Relaxed structures from a DFT study of H2 adsorbed on Ru(0001) precovered with 5.9 CO per nm²

They can include metastable forms and reference structures, such as a clean host or a free molecule. Learned potentials proposed many of the starting structures, and made any amorphous part.

A slab (C6H2O6Ru64), relaxed in rev-vdW-DF2 with the first 32 atoms held:
78
Lattice="10.8425 0 0 -5.4212 9.3898 0 0 0 25" pbc="T T F"
Ru 0 1.565 6
Ru 2.711 1.565 6
Ru 5.421 1.565 6
Ru 8.132 1.565 6
Ru -1.355 3.912 6
Ru 1.355 3.912 6
Ru 4.066 3.912 6
Ru 6.777 3.912 6
Ru -2.711 6.26 6
Ru 0 6.26 6
Ru 2.711 6.26 6
Ru 5.421 6.26 6
Ru -4.066 8.607 6
Ru -1.355 8.607 6
Ru 1.355 8.607 6
Ru 4.066 8.607 6
Ru 1.355 0.783 8.138
Ru 4.066 0.783 8.138
Ru 6.777 0.783 8.138
Ru 9.487 0.783 8.138
Ru 0 3.13 8.138
Ru 2.711 3.13 8.138
Ru 5.421 3.13 8.138
Ru 8.132 3.13 8.138
Ru -1.355 5.477 8.138
Ru 1.355 5.477 8.138
Ru 4.066 5.477 8.138
Ru 6.777 5.477 8.138
Ru -2.711 7.825 8.138
Ru 0 7.825 8.138
Ru 2.711 7.825 8.138
Ru 5.421 7.825 8.138
Ru 0.01 1.559 10.265
Ru 2.696 1.557 10.263
Ru 5.447 1.558 10.261
Ru 8.136 1.562 10.26
Ru -1.349 3.907 10.256
Ru 1.379 3.918 10.262
Ru 4.073 3.888 10.254
Ru 6.768 3.916 10.266
Ru -2.693 6.242 10.263
Ru -0.003 6.242 10.264
Ru 2.701 6.266 10.254
Ru 5.444 6.265 10.253
Ru -4.063 8.621 10.266
Ru -1.35 8.604 10.254
Ru 1.368 8.618 10.264
Ru 4.072 8.582 10.277
Ru 1.361 0.779 12.327
Ru 6.779 0.778 12.327
Ru 2.717 3.133 12.313
Ru 5.42 3.137 12.313
Ru -1.351 5.474 12.324
Ru 1.368 5.475 12.314
Ru 6.768 5.471 12.313
Ru 2.715 7.814 12.312
Ru 5.421 7.817 12.314
Ru 9.493 0.73 12.393
Ru 4.071 0.81 12.432
Ru 0.044 3.154 12.431
Ru 8.096 3.153 12.43
Ru 4.069 5.476 12.444
Ru -2.733 7.803 12.435
Ru 0.031 7.804 12.433
H 9.932 0.605 14.091
H 9.053 0.762 14.093
C 4.051 1.064 14.311
C 0.255 3.267 14.308
C 7.832 3.352 14.294
C 4.055 5.479 14.335
C -2.995 7.63 14.304
C 0.269 7.629 14.305
O 7.693 3.461 15.44
O -3.139 7.528 15.448
O 4.041 1.202 15.46
O 0.367 3.322 15.46
O 4.047 5.48 15.493
O 0.4 7.528 15.451

A slab (C6H2O6Ru64), relaxed in rev-vdW-DF2 with the first 32 atoms held:
78
Lattice="10.8425 0 0 -5.4212 9.3898 0 0 0 25" pbc="T T F"
Ru 0 1.565 6
Ru 2.711 1.565 6
Ru 5.421 1.565 6
Ru 8.132 1.565 6
Ru -1.355 3.912 6
Ru 1.355 3.912 6
Ru 4.066 3.912 6
Ru 6.777 3.912 6
Ru -2.711 6.26 6
Ru 0 6.26 6
Ru 2.711 6.26 6
Ru 5.421 6.26 6
Ru -4.066 8.607 6
Ru -1.355 8.607 6
Ru 1.355 8.607 6
Ru 4.066 8.607 6
Ru 1.355 0.783 8.138
Ru 4.066 0.783 8.138
Ru 6.777 0.783 8.138
Ru 9.487 0.783 8.138
Ru 0 3.13 8.138
Ru 2.711 3.13 8.138
Ru 5.421 3.13 8.138
Ru 8.132 3.13 8.138
Ru -1.355 5.477 8.138
Ru 1.355 5.477 8.138
Ru 4.066 5.477 8.138
Ru 6.777 5.477 8.138
Ru -2.711 7.825 8.138
Ru 0 7.825 8.138
Ru 2.711 7.825 8.138
Ru 5.421 7.825 8.138
Ru 5.431 1.562 10.248
Ru -1.353 8.592 10.247
Ru 0.008 1.541 10.26
Ru 2.709 1.564 10.264
Ru 8.155 1.567 10.269
Ru -1.355 3.905 10.254
Ru 1.374 3.922 10.257
Ru 4.075 3.89 10.265
Ru 6.785 3.905 10.28
Ru 0.015 6.234 10.264
Ru 5.435 6.245 10.253
Ru -2.712 6.269 10.267
Ru 2.717 6.268 10.265
Ru -4.039 8.604 10.266
Ru 1.367 8.602 10.268
Ru 4.052 8.595 10.257
Ru 1.362 0.777 12.312
Ru 9.5 0.765 12.316
Ru 2.702 3.123 12.313
Ru 5.446 3.135 12.323
Ru 8.122 3.133 12.324
Ru 1.372 5.462 12.321
Ru 6.782 5.454 12.322
Ru -2.712 7.825 12.324
Ru 2.727 7.811 12.323
Ru 4.04 0.797 12.431
Ru 6.823 0.804 12.429
Ru 0.016 3.098 12.437
Ru 4.059 5.444 12.442
Ru -1.383 5.469 12.432
Ru 0.035 7.792 12.369
Ru 5.445 7.837 12.437
H 0.472 7.574 14.067
H -0.305 8.001 14.084
C 7.066 0.921 14.304
C 3.751 1.022 14.288
C 0.147 2.878 14.313
C 3.958 5.252 14.323
C -1.661 5.496 14.305
C 5.574 8.029 14.317
O 3.596 1.149 15.43
O 7.198 0.978 15.453
O 0.223 2.747 15.461
O 3.897 5.137 15.474
O -1.814 5.515 15.453
O 5.655 8.142 15.466

A slab (C6H2O6Ru64), relaxed in rev-vdW-DF2 with the first 32 atoms held:
78
Lattice="10.8425 0 0 -5.4212 9.3898 0 0 0 25" pbc="T T F"
Ru 0 1.565 6
Ru 2.711 1.565 6
Ru 5.421 1.565 6
Ru 8.132 1.565 6
Ru -1.355 3.912 6
Ru 1.355 3.912 6
Ru 4.066 3.912 6
Ru 6.777 3.912 6
Ru -2.711 6.26 6
Ru 0 6.26 6
Ru 2.711 6.26 6
Ru 5.421 6.26 6
Ru -4.066 8.607 6
Ru -1.355 8.607 6
Ru 1.355 8.607 6
Ru 4.066 8.607 6
Ru 1.355 0.783 8.138
Ru 4.066 0.783 8.138
Ru 6.777 0.783 8.138
Ru 9.487 0.783 8.138
Ru 0 3.13 8.138
Ru 2.711 3.13 8.138
Ru 5.421 3.13 8.138
Ru 8.132 3.13 8.138
Ru -1.355 5.477 8.138
Ru 1.355 5.477 8.138
Ru 4.066 5.477 8.138
Ru 6.777 5.477 8.138
Ru -2.711 7.825 8.138
Ru 0 7.825 8.138
Ru 2.711 7.825 8.138
Ru 5.421 7.825 8.138
Ru -2.691 6.264 10.247
Ru 5.414 6.266 10.248
Ru 0.015 1.557 10.255
Ru 2.712 1.554 10.26
Ru 5.421 1.565 10.257
Ru 8.144 1.568 10.255
Ru -1.363 3.919 10.26
Ru 1.361 3.918 10.268
Ru 4.088 3.922 10.27
Ru 6.783 3.89 10.25
Ru 0.013 6.246 10.261
Ru 2.713 6.249 10.264
Ru -4.06 8.597 10.303
Ru -1.355 8.624 10.259
Ru 1.361 8.608 10.254
Ru 4.077 8.616 10.261
Ru 4.081 0.803 12.311
Ru 9.48 0.797 12.309
Ru 5.425 3.13 12.308
Ru 8.135 3.138 12.309
Ru -1.36 5.483 12.31
Ru 1.353 5.487 12.323
Ru 4.079 5.485 12.314
Ru 1.357 0.808 12.379
Ru 6.782 0.82 12.443
Ru -0.025 3.134 12.431
Ru 2.733 3.151 12.394
Ru 6.778 5.449 12.429
Ru -2.699 7.819 12.381
Ru -0.028 7.812 12.429
Ru 2.742 7.812 12.43
Ru 5.417 7.824 12.38
C -4.054 8.619 13.784
H 2.724 2.692 14.082
H 2.777 3.596 14.086
C 6.775 1.103 14.315
C -0.217 3.159 14.313
C 6.782 5.294 14.319
C -0.28 7.682 14.305
C 2.996 7.683 14.305
O -4.062 8.64 14.978
O 6.774 1.263 15.462
O -0.316 3.173 15.467
O 6.786 5.204 15.472
O -0.413 7.609 15.451
O 3.13 7.613 15.452

A slab (C6H2O6Ru64), relaxed in rev-vdW-DF2 with the first 32 atoms held:
78
Lattice="10.8425 0 0 -5.4212 9.3898 0 0 0 25" pbc="T T F"
Ru 0 1.565 6
Ru 2.711 1.565 6
Ru 5.421 1.565 6
Ru 8.132 1.565 6
Ru -1.355 3.912 6
Ru 1.355 3.912 6
Ru 4.066 3.912 6
Ru 6.777 3.912 6
Ru -2.711 6.26 6
Ru 0 6.26 6
Ru 2.711 6.26 6
Ru 5.421 6.26 6
Ru -4.066 8.607 6
Ru -1.355 8.607 6
Ru 1.355 8.607 6
Ru 4.066 8.607 6
Ru 1.355 0.783 8.138
Ru 4.066 0.783 8.138
Ru 6.777 0.783 8.138
Ru 9.487 0.783 8.138
Ru 0 3.13 8.138
Ru 2.711 3.13 8.138
Ru 5.421 3.13 8.138
Ru 8.132 3.13 8.138
Ru -1.355 5.477 8.138
Ru 1.355 5.477 8.138
Ru 4.066 5.477 8.138
Ru 6.777 5.477 8.138
Ru -2.711 7.825 8.138
Ru 0 7.825 8.138
Ru 2.711 7.825 8.138
Ru 5.421 7.825 8.138
Ru 8.155 1.571 10.25
Ru 2.71 1.55 10.266
Ru 0.014 1.551 10.265
Ru 5.412 1.573 10.251
Ru -1.35 3.923 10.269
Ru 1.36 3.913 10.254
Ru 4.075 3.92 10.268
Ru 6.782 3.896 10.289
Ru -2.711 6.253 10.264
Ru -0.007 6.258 10.255
Ru 2.729 6.26 10.253
Ru 5.437 6.255 10.264
Ru -4.06 8.611 10.258
Ru -1.334 8.615 10.264
Ru 1.362 8.59 10.255
Ru 4.057 8.614 10.265
Ru 1.357 0.783 12.328
Ru 4.077 0.78 12.317
Ru 9.483 0.775 12.315
Ru 5.438 3.149 12.319
Ru 8.122 3.147 12.321
Ru -1.368 5.476 12.319
Ru 4.084 5.474 12.32
Ru 6.78 5.454 12.33
Ru 0.007 7.831 12.312
Ru 2.708 7.836 12.312
Ru 6.779 0.787 12.447
Ru -0.022 3.112 12.437
Ru 2.74 3.111 12.434
Ru 1.36 5.513 12.439
Ru -2.678 7.836 12.438
Ru 5.395 7.834 12.437
C 6.759 0.787 14.339
C -0.289 2.981 14.309
C 2.988 2.973 14.308
C 1.346 5.8 14.312
C -2.475 7.854 14.32
C 5.157 7.861 14.316
H 6.767 4.836 15.286
O 6.747 0.785 15.496
O -0.438 2.907 15.454
O 3.126 2.897 15.454
O 1.339 5.959 15.458
O -2.36 7.863 15.471
O 5.023 7.873 15.465
H 6.77 5.278 15.898

A slab (C6H2O6Ru64), relaxed in rev-vdW-DF2 with the first 32 atoms held:
78
Lattice="10.8425 0 0 -5.4212 9.3898 0 0 0 25" pbc="T T F"
Ru 0 1.565 6
Ru 2.711 1.565 6
Ru 5.421 1.565 6
Ru 8.132 1.565 6
Ru -1.355 3.912 6
Ru 1.355 3.912 6
Ru 4.066 3.912 6
Ru 6.777 3.912 6
Ru -2.711 6.26 6
Ru 0 6.26 6
Ru 2.711 6.26 6
Ru 5.421 6.26 6
Ru -4.066 8.607 6
Ru -1.355 8.607 6
Ru 1.355 8.607 6
Ru 4.066 8.607 6
Ru 1.355 0.783 8.138
Ru 4.066 0.783 8.138
Ru 6.777 0.783 8.138
Ru 9.487 0.783 8.138
Ru 0 3.13 8.138
Ru 2.711 3.13 8.138
Ru 5.421 3.13 8.138
Ru 8.132 3.13 8.138
Ru -1.355 5.477 8.138
Ru 1.355 5.477 8.138
Ru 4.066 5.477 8.138
Ru 6.777 5.477 8.138
Ru -2.711 7.825 8.138
Ru 0 7.825 8.138
Ru 2.711 7.825 8.138
Ru 5.421 7.825 8.138
Ru 8.154 1.571 10.25
Ru 0.014 1.552 10.266
Ru 2.71 1.55 10.266
Ru 5.411 1.574 10.252
Ru -1.35 3.923 10.27
Ru 1.36 3.914 10.255
Ru 4.074 3.92 10.269
Ru 6.782 3.896 10.289
Ru -2.712 6.254 10.263
Ru -0.008 6.258 10.255
Ru 2.728 6.26 10.253
Ru 5.436 6.256 10.263
Ru -4.061 8.611 10.258
Ru -1.334 8.615 10.264
Ru 1.362 8.591 10.255
Ru 4.057 8.614 10.266
Ru 1.357 0.784 12.328
Ru 4.077 0.782 12.317
Ru 9.482 0.777 12.315
Ru 8.12 3.149 12.322
Ru 5.439 3.151 12.32
Ru -1.37 5.477 12.32
Ru 4.085 5.475 12.32
Ru 6.779 5.458 12.326
Ru 0.007 7.831 12.312
Ru 2.707 7.836 12.312
Ru 6.779 0.787 12.449
Ru -0.022 3.113 12.439
Ru 2.739 3.112 12.435
Ru 1.36 5.514 12.44
Ru -2.679 7.836 12.439
Ru 5.395 7.834 12.439
C 6.761 0.778 14.342
C -0.29 2.979 14.31
C 2.982 2.972 14.31
C 1.346 5.8 14.313
C -2.478 7.867 14.322
C 5.155 7.866 14.318
O 6.752 0.766 15.499
O -0.44 2.904 15.456
O 3.116 2.894 15.457
O 1.34 5.959 15.459
O -2.362 7.892 15.473
O 5.018 7.887 15.467
H 6.901 4.874 16.434
H 6.286 5.266 16.617

A slab (C6H2O6Ru64), relaxed in rev-vdW-DF2 with the first 32 atoms held:
78
Lattice="10.8425 0 0 -5.4212 9.3898 0 0 0 25" pbc="T T F"
Ru 0 1.565 6
Ru 2.711 1.565 6
Ru 5.421 1.565 6
Ru 8.132 1.565 6
Ru -1.355 3.912 6
Ru 1.355 3.912 6
Ru 4.066 3.912 6
Ru 6.777 3.912 6
Ru -2.711 6.26 6
Ru 0 6.26 6
Ru 2.711 6.26 6
Ru 5.421 6.26 6
Ru -4.066 8.607 6
Ru -1.355 8.607 6
Ru 1.355 8.607 6
Ru 4.066 8.607 6
Ru 1.355 0.783 8.138
Ru 4.066 0.783 8.138
Ru 6.777 0.783 8.138
Ru 9.487 0.783 8.138
Ru 0 3.13 8.138
Ru 2.711 3.13 8.138
Ru 5.421 3.13 8.138
Ru 8.132 3.13 8.138
Ru -1.355 5.477 8.138
Ru 1.355 5.477 8.138
Ru 4.066 5.477 8.138
Ru 6.777 5.477 8.138
Ru -2.711 7.825 8.138
Ru 0 7.825 8.138
Ru 2.711 7.825 8.138
Ru 5.421 7.825 8.138
Ru 2.717 6.237 10.25
Ru 8.135 1.544 10.264
Ru -0.002 1.572 10.255
Ru 2.712 1.56 10.255
Ru 5.434 1.573 10.266
Ru -1.351 3.916 10.263
Ru 1.349 3.903 10.27
Ru 4.084 3.908 10.266
Ru 6.776 3.906 10.259
Ru -2.7 6.249 10.263
Ru 0.017 6.264 10.289
Ru 5.411 6.265 10.266
Ru -4.057 8.592 10.253
Ru -1.358 8.597 10.269
Ru 1.343 8.612 10.251
Ru 4.084 8.61 10.255
Ru 6.783 0.774 12.317
Ru 9.486 0.774 12.312
Ru -0.006 3.145 12.32
Ru 5.422 3.128 12.329
Ru -1.334 5.487 12.326
Ru 1.333 5.478 12.323
Ru 4.071 5.485 12.316
Ru -2.699 7.81 12.321
Ru -0.009 7.799 12.32
Ru 5.411 7.822 12.312
Ru 1.327 0.762 12.439
Ru 4.097 0.768 12.434
Ru 8.139 3.096 12.439
Ru 2.716 3.159 12.438
Ru 6.758 5.496 12.439
Ru 2.708 7.82 12.449
C 4.323 0.632 14.31
C 1.051 0.653 14.311
C 8.237 2.902 14.321
C 2.709 3.467 14.308
C 6.644 5.67 14.322
C 2.702 7.828 14.341
O 0.897 0.598 15.457
O 4.448 0.559 15.458
O 8.293 2.789 15.472
O 2.707 3.638 15.453
O 6.583 5.771 15.473
O 2.702 7.832 15.498
H 0.46 4.164 17.243
H -0.262 4.065 17.427
